Calculated properties

When an N atom (in C9H23HfN3; bonded to 2 C and Hf; accepting an H bond from O; one of 2 alike) of the adsorbed product of the step O-Hf(NEtMe)3* + H → O-Hf(NEtMe)2(NMeCHMe)* + H2 (earlier: Hf(NEtMe)4 binds at O-H and loses NEtMe as HNEtMe) on α-cristobalite SiO2(101) with 4.9 single silanols per nm² (coverage 0.61 per nm²) is calculated with HSE06 ΔSCF on r2SCAN+rVV10 geometries (remark: its lab check passed, but had no case like this; the product may have lower forms), the binding energy E<sub>b</sub> of the nitrogen 1s level with respect to the vacuum level of the surface without adsorbates (calibrated to one measured line) is 403.14 eV. When a surface N atom (bonded to 2 H and Si, and to Hf of the adsorbate; 0.1 Å above the adsorbate-free surface's top heavy atom) beside intact adsorbed HfF4 on a-Si<sub>3</sub>N<sub>4</sub> with 4.3 NH<sub>2</sub> sites and 4.3 NH sites per nm² of surface (coverage 0.86 per nm²) is calculated with HSE06 ΔSCF on r2SCAN+rVV10 geometries (remark: its lab check passed, but had no case like this; one small patch, and a learned potential made the glass; the surface is metastable, as it has a lower form), the binding energy E<sub>b</sub> of the nitrogen 1s level with respect to the vacuum level of the surface without adsorbates (calibrated to one measured line) is 403.55 eV and the ΔE<sub>B</sub>(N 1s) relative to the substrate line is 2.48 eV. When an N atom (bonded to 2 C and Ga; one of 3 alike) of gaseous tris(diethylamido)gallium (Ga(NEt2)3) (isolated molecule) is calculated with RPBE ΔSCF on r2SCAN+rVV10 geometries (remark: its lab check passed, but lacked some of these elements), the N 1s binding energy (referenced to the vacuum level, calibrated to one measured line) is 403.04 eV and the N 1s core-level shift with respect to N bound to 3 H atoms in gaseous NH<sub>3</sub> is -2.48 eV. We ran HSE06 ΔSCF on r2SCAN+rVV10 geometries on an N atom (bonded to 3 C and Ge) of gaseous bis(1-dimethylamino-2-methyl-2-propoxo)germanium (Ge(dmamp)2) (isolated molecule) and found that its N 1s binding energy (referenced to the vacuum level, calibrated to one measured line) is 405.03 eV and its N 1s core-level shift with respect to N bound to 3 H atoms in gaseous NH<sub>3</sub> is -0.49 eV. We ran HSE06 ΔSCF on r2SCAN+rVV10 geometries on an N atom (in H8NSi3; bonded to 3 Si, and to Zn of the surface) of reacted trisilylamine (split into H8NSi3 (on O and Zn) and H (on Ga)) on bare amorphous InGaZnO4 (coverage 0.86 per nm²) (remark: its lab check passed, but had no case like this; one small patch, and a learned potential made the glass; other products may be lower) and found that its binding energy E<sub>b</sub> of the nitrogen 1s level with respect to the vacuum level of the surface without adsorbates (calibrated to one measured line) is 404.73 eV. We ran RPBE ΔSCF on r2SCAN+rVV10 geometries on an N atom (bonded to N, and to Ir of the surface) of intact adsorbed N2O on bare Ir(111) (coverage 0.98 per nm²) (remark: at best metastable, as a reacted form is lower) and found that its N 1s BE (vs. E<sub>F</sub>, one-point calibration to experiment) is 397.41 eV. When a surface N atom (bonded to 3 Al, and to Al of the adsorbate; 1.7 Å below the adsorbate-free surface's top heavy atom) beside the adsorbed product of the step N-H* + AlMe2Cl → N-AlMeCl* + CH4 on NH<sub>2</sub>/H-terminated AlN(10-10) (one NH<sub>2</sub> on each top-layer Al, one H on each top-layer N) (coverage 1.08 per nm²) is calculated with r2SCAN ΔSCF on r2SCAN+rVV10 geometries (remark: its lab check passed, but had no case like this; the product may have lower forms), the binding energy E<sub>b</sub> of the nitrogen 1s level with respect to the vacuum level of the surface without adsorbates (calibrated to one measured line) is 401.07 eV, the ΔE<sub>B</sub>(N 1s) relative to the substrate line is 0.20 eV, the initial-state N 1s chemical shift referenced to the substrate signal is 0.12 eV and the N 1s core-level shift from the substrate line (final-state part only) is 0.08 eV. We ran RPBE ΔSCF on r2SCAN+rVV10 geometries on an N atom (bonded to 2 C, and to Ru of the surface) of intact adsorbed pyridine on clean Ru(0001) (coverage 0.99 per nm²) (remark: its lab check passed, but had no case like this) and found that its N 1s BE (vs. E<sub>F</sub>, one-point calibration to experiment) is 398.11 eV. When an N atom (in C6H17N2OZr; bonded to 2 C and Zr, and to Zr of the surface) of the adsorbed product of the step O-Zr(NEtMe)3* + H2O → O-Zr(NEtMe)2(OH)* + HNEtMe (earlier: Zr(NEtMe)4 binds at O-H and loses NEtMe as HNEtMe) on hydroxylated (-111) face of monoclinic-phase ZrO<sub>2</sub> bearing 4.5 bridging OH groups per square nanometer (coverage 0.75 per nm²) is calculated with PBEsol ΔSCF on r2SCAN+rVV10 geometries (remark: its lab check passed, but had no case like this; the product may have lower forms), the binding energy E<sub>b</sub> of the nitrogen 1s level with respect to the vacuum level of the surface without adsorbates (calibrated to one measured line) is 402.88 eV. When an N atom (in C2H6N; bonded to 2 C, and to Ti of the surface) of the adsorbed product of the step SiMe3(NMe2) → SiMe3* + NMe2* on bare (110) surface of rutile TiO<sub>2</sub> (coverage 0.87 per nm²) is calculated with r2SCAN ΔSCF on r2SCAN+rVV10 geometries (remark: its lab check passed, but had no case like this; the product may have lower forms), the binding energy E<sub>b</sub> of the nitrogen 1s level with respect to the vacuum level of the surface without adsorbates (calibrated to one measured line) is 403.46 eV. When an N atom (bonded to H and 2 Si, and to Si of the surface) of intact adsorbed SiMe3(NHSiMe3) on clean Si(100)-p(2×2) surface with asymmetric dimers (coverage 0.85 per nm²) is calculated with HSE06 ΔSCF on r2SCAN+rVV10 geometries (remark: its lab check passed, but had no case like this; at best metastable, as a reacted form is lower), the binding energy E<sub>b</sub> of the nitrogen 1s level with respect to the vacuum level of the surface without adsorbates (calibrated to one measured line) is 404.57 eV. We ran PBEsol ΔSCF on r2SCAN+rVV10 geometries on an N atom (bonded to 2 C and Si) of gaseous (diisopropylamino)silane (SiH3(NiPr2)) (isolated molecule) and found that its N 1s binding energy (referenced to the vacuum level, calibrated to one measured line) is 403.81 eV and its N 1s core-level shift with respect to N bound to 3 H atoms in gaseous NH<sub>3</sub> is -1.71 eV. We ran PBEsol ΔSCF on r2SCAN+rVV10 geometries on an N atom (bonded to H and 2 C) of gaseous N,N'-diisopropylacetamidine (HiPr-amd) (isolated molecule) and found that its N 1s binding energy (referenced to the vacuum level, calibrated to one measured line) is 404.79 eV and its N 1s core-level shift with respect to N bound to 3 H atoms in gaseous NH<sub>3</sub> is -0.73 eV. We ran RPBE ΔSCF on r2SCAN+rVV10 geometries on a surface N atom (bonded to H and 3 Ti, and to Hf of the adsorbate; 0.1 Å above the adsorbate-free surface's top heavy atom; one of 2 alike) beside the adsorbed product of the step N-H* + HfCl4 → N-HfCl3* + HCl on NH-terminated TiN(111) (1 ML of NH on the sites of the next N layer) (coverage 1.08 per nm²) (remark: its lab check passed, but had no case like this; an idealized termination; the product may have lower forms) and found that its N 1s BE (vs. E<sub>F</sub>, one-point calibration to experiment) is 397.00 eV and its ΔE<sub>B</sub>(N 1s) relative to the substrate line is -0.22 eV. We ran r2SCAN ΔSCF on r2SCAN+rVV10 geometries on an N atom (bonded to 2 C and Si, and to Al of the surface) of intact adsorbed SiMe3(NMe2) on clean α-Al<sub>2</sub>O<sub>3</sub>(0001) (coverage 0.73 per nm²) (remark: its lab check passed, but had no case like this) and found that its binding energy E<sub>b</sub> of the nitrogen 1s level with respect to the vacuum level of the surface without adsorbates (calibrated to one measured line) is 404.90 eV. We ran r2SCAN ΔSCF on r2SCAN+rVV10 geometries on an N atom (bonded to 2 C and Si, and to Si of the surface) of intact adsorbed SiH3(NiPr2) on bare (010) surface of NiSi (space group Pnma, b < a and b < c) (coverage 0.89 per nm²) (remark: its lab check passed, but had no case like this; the thin slab distorts; the surface is metastable, as it has a lower form) and found that its N 1s BE (vs. E<sub>F</sub>, one-point calibration to experiment) is 399.34 eV. We ran RPBE ΔSCF on r2SCAN+rVV10 geometries on an N atom (bonded to O and N, and to Si and Ti of the surface) of intact adsorbed N2O on bare, unpassivated (001) surface of the C54 polymorph of TiSi<sub>2</sub> (coverage 0.64 per nm²) (remark: its lab check passed, but had no case like this; the thin slab distorts; the surface is metastable, as it has a lower form; at best metastable, as a reacted form is lower) and found that its N 1s BE (vs. E<sub>F</sub>, one-point calibration to experiment) is 399.96 eV. When an N atom (bonded to N) of intact adsorbed N2 on bare CoSi2(111), ending in a Si-Co-Si trilayer (coverage 0.91 per nm²) is calculated with r2SCAN ΔSCF on r2SCAN+rVV10 geometries (remark: its lab check passed, but had no case like this), the N 1s BE (vs. E<sub>F</sub>, one-point calibration to experiment) is 398.79 eV. We ran r2SCAN ΔSCF on r2SCAN+rVV10 geometries on an N atom (in C4H12HfN2; bonded to 2 C and Hf; one of 2 alike) of the adsorbed product of the step O-H* + O-Hf(NMe2)3* → (O)2Hf(NMe2)2* + HNMe2 (earlier: Hf(NMe2)4 binds at O-H and loses NMe2 as HNMe2) on hydroxylated hexagonal La2O3(0001), with 10.0 OH per nm² (coverage 0.83 per nm²) (remark: its lab check passed, but had no case like this; one of several forms of this termination; the surface is metastable, as it has a lower form; the product may have lower forms; a little less sure, as it converged slowly) and found that its binding energy E<sub>b</sub> of the nitrogen 1s level with respect to the vacuum level of the surface without adsorbates (calibrated to one measured line) is 400.96 eV. We ran r2SCAN ΔSCF on an N atom (bonded to 1 C at 1.32 Å, 2 Ti at 2.05 to 2.10 Å and 1 Hf at 2.28 Å; bonded to the added C; 1.2 Å outside the electrode's outer plane) at interstitial C (in the electrode's outer plane) in a stack of sandwich of non-crystalline HfO<sub>2</sub> between TiN(001) slabs (oxygen content raised by 5.2 atoms per nm²) (remark: atoms' shifts narrowly missed their lab check; one small model of the interface; the stack has a lower, rebuilt form; includes a wider rearrangement of the stack; atoms move off their sites) and found that its N 1s BE (vs. E<sub>F</sub>, calibrated to one measured line) is 396.97 eV and its ΔBE of N 1s (reference: mean line inside the electrode, defect absent) is -0.32 eV. We ran HSE06 ΔSCF on an N atom (bonded to 1 H at 1.01 Å and 2 Si at 1.69 to 1.71 Å; 0.3 Å into the amorphous SiO2 from the interface) in a stack of nitrided SiO2 on Si(110) (remark: atoms' shifts narrowly missed their lab check; one small model of the interface) and found that its N 1s peak position in binding energy (zero at the Si VBM, one-point experimental calibration) is 396.83 eV. When an N atom (bonded to 5 Ti at 2.04 to 2.16 Å; 4.0 Å from the defect's centre; in the electrode's outer plane) at Y on Al's site (3.6 Å into the amorphous Al2O3 from the electrode's outer plane) in a stack of sandwich of non-crystalline Al<sub>2</sub>O<sub>3</sub> between TiN(001) slabs (oxygen content raised by 5.2 atoms per nm²) is calculated with r2SCAN ΔSCF (remark: atoms' shifts narrowly missed their lab check; one small model of the interface; the stack has a lower, rebuilt form; includes a wider rearrangement of the stack; atoms move off their sites), the N 1s BE (vs. E<sub>F</sub>, calibrated to one measured line) is 396.30 eV and the ΔBE of N 1s (reference: mean line inside the electrode, defect absent) is -0.99 eV. We ran HSE06 ΔSCF on the mean line of the regular N atoms inside the Al0.25Ga0.75N in a stack of Al<sub>0.25</sub>Ga<sub>0.75</sub>N capped with SiO<sub>2</sub> on its polar surfaces (remark: one small model of the interface) and found that its N 1s core-level energy below the Al<sub>0.25</sub>Ga<sub>0.75</sub>N valence band maximum, with one-point calibration to experiment is 394.99 eV. We ran HSE06 ΔSCF on r2SCAN+rVV10 geometries on an N atom (bonded to 2 C and Si, and to Hf of the surface; one of 2 alike) of intact adsorbed SiMe2(NMe2)2 on clean (-111)-oriented monoclinic HfO<sub>2</sub> surface (coverage 0.76 per nm²) (remark: its lab check passed, but had no case like this; at best metastable, as a reacted form is lower) and found that its binding energy E<sub>b</sub> of the nitrogen 1s level with respect to the vacuum level of the surface without adsorbates (calibrated to one measured line) is 404.60 eV. We ran r2SCAN ΔSCF on r2SCAN+rVV10 geometries on an N atom (in N2; bonded to N, and to Ru of the surface) of reacted N2O (split into N2 (on Ru) and O (on Al and Ru)) on clean RuAl(110) surface (coverage 1.00 per nm²) (remark: its lab check passed, but had no case like this; other products may be lower) and found that its N 1s BE (vs. E<sub>F</sub>, one-point calibration to experiment) is 400.33 eV. We ran PBEsol ΔSCF on r2SCAN+rVV10 geometries on an N atom (in C2H6N; bonded to 2 C, and to Ge of the surface) of the adsorbed product of the step Hf(NMe2)4 → Hf(NMe2)3* + NMe2* on clean Ge(100)-p(2×2) surface with asymmetric dimers (coverage 0.78 per nm²) (remark: its lab check passed, but had no case like this; the product may have lower forms) and found that its binding energy E<sub>b</sub> of the nitrogen 1s level with respect to the vacuum level of the surface without adsorbates (calibrated to one measured line) is 402.69 eV. When an N atom (bonded to 2 C and Hf; one of 4 alike) of gaseous tetrakis(dimethylamido)hafnium (Hf(NMe2)4) (isolated molecule) is calculated with HSE06 ΔSCF on r2SCAN+rVV10 geometries (remark: its lab check passed, but lacked some of these elements), the N 1s binding energy (referenced to the vacuum level, calibrated to one measured line) is 403.00 eV and the N 1s core-level shift with respect to N bound to 3 H atoms in gaseous NH<sub>3</sub> is -2.52 eV. When an N atom (bonded to 1 Al at 2.04 Å and 5 Ti at 2.07 to 2.23 Å; bonded to the added Al; 1.0 Å into the electrode from the electrode's outer plane that the polarization points towards) at Al on Ti's site (in the electrode's outer plane that the polarization points towards) in a stack of orthorhombic Hf<sub>0.5</sub>Zr<sub>0.5</sub>O<sub>2</sub> sandwiched between two TiN(111) electrodes with 5.6 extra O/nm² is calculated with r2SCAN ΔSCF (remark: atoms' shifts narrowly missed their lab check; one small model of the interface; the oxide has a head-to-head domain wall), the N 1s BE (vs. E<sub>F</sub>, calibrated to one measured line) is 397.36 eV and the ΔBE of N 1s (reference: mean line inside the electrode, defect absent) is 0.38 eV. When an N atom (in H3N2; bonded to H and N, and to 2 Mo of the surface) of the adsorbed product of the step N2H4 → NHNH2* + H* (N2H4 dissociates at a bond to H) on Mo(110), with half a layer of O in threefold hollows (2×1) (coverage 0.89 per nm²) is calculated with r2SCAN ΔSCF on r2SCAN+rVV10 geometries (remark: the product may have lower forms), the N 1s BE (vs. E<sub>F</sub>, one-point calibration to experiment) is 399.19 eV. When an N atom (bonded to 2 N, and to Ni of the surface) of intact adsorbed benzotriazole on bare NiAl(110) (coverage 1.08 per nm²) is calculated with PBEsol ΔSCF on r2SCAN+rVV10 geometries (remark: its lab check passed, but had no case like this), the N 1s BE (vs. E<sub>F</sub>, one-point calibration to experiment) is 400.41 eV. When an N atom (bonded to H and 2 C) of gaseous diethylamine (HNEt2) (isolated molecule) is calculated with r2SCAN ΔSCF on r2SCAN+rVV10 geometries, the N 1s binding energy (referenced to the vacuum level, calibrated to one measured line) is 404.44 eV, the N 1s core-level shift with respect to N bound to 3 H atoms in gaseous NH<sub>3</sub> is -1.08 eV, the initial-state part of BE(N 1s) − BE(1s of N bonded to 3 H in NH<sub>3</sub> gas) is 0.08 eV and the screening term in ΔE<sub>B</sub>(N 1s) relative to N bound to 3 H in NH<sub>3</sub>(g) is -1.16 eV.